RPBE run on Ni at the Σ9 (221)[1-10] symmetric tilt grain boundary in fcc Cu, one solute atom per 0.77 nm² (remark: the same calculation in r2SCAN missed its lab check) finished: segregation energy from a substitutional site in bulk Cu (negative if bound) (most stable site) = 0.00 eV